Q: What does HSE06 hybrid DFT give for AlInSe₄Sr (P4/nbm)?
A: The computed minimum direct energy gap is 2.81 eV and the computed band-gap energy (incl. SOC) is 2.35 eV.

Task: estimate the r2SCAN meta-GGA result for interstitial Cl in SrGa4O7 (C2/c).
Answer: E_b of one added Cl atom -0.91 eV, relaxation volume Ω_rel of an interstitial chlorine atom 6.8 Å3 and difference in total cell magnetic moment (with minus without one interstitial Cl atom) 1 Bohr magnetons